Computed values

TeMoN$_{3}$F$_{3}$ in Cm was studied in PBEsol (remark: doubtful), where its orientationally averaged effective hole mass (harmonic average) equals 0.320 m0.

ordered CdSe$_{0.25}$S$_{0.75}$ in Pm$\bar{3}$m was studied in revTPSS (remark: doubtful: the gap is so narrow that the bands may be crossed or inverted), where its calculated smallest direct gap equals 0.949 eV.

GaB$_{3}$N$_{2}$P$_{2}$ in Imm2 (+0.8% biaxial strain in the (010) plane) was studied in PBE+D3(BJ), where its cell parameter a equals 3.025 Å, its b equals 14.73 Å, its c-axis lattice parameter equals 5.133 Å, its theoretical density equals 2.789 g/cm³, its mean NN distance equals 1.710 Å and its shortest N–X distance (X in the first shell) equals 1.435 Å.

ordered Sn$_{0.5}$Ge$_{0.5}$ in P6$_{3}$mc was studied in GFN1-xTB (tight binding), where its mean atomic volume equals 28.3 Å3/atom.

Al$_{5}$GaP$_{3}$As$_{3}$ in P3m1 was studied in LDA, where its CBM effective mass equals 0.34 m0.

Al$_{2}$InScO$_{6}$ in R3 (-3% biaxial strain in the (0001) plane) was studied in PBE, where its CBM effective mass equals 0.45 m0.

MgAg$_{2}$Sc in Fm$\bar{3}$m (-1.2% biaxial strain in the (110) plane) was studied in PBE, where its mean atomic volume equals 19.0 Å3/atom.

Within LDA, Ti$_{2}$Hf in C2/m (-2.4% uniaxial strain along [001]) is found to have a N(E) within ~0.2 eV of E$_{F}$ of 1.178 states/eV per atom.